DFT results

rutile SnO2, Ga_Sn-Al_Sn associate, charge -1, spin 1/2, about Cs symmetry, nucleus: Sn with 6 O at 2.04 to 2.19 Å, 2.19 Å from the atom with the most spin by r2SCAN on HSE06 geometries → integrated spin magnetization in the atom's Voronoi volume -0.007 electrons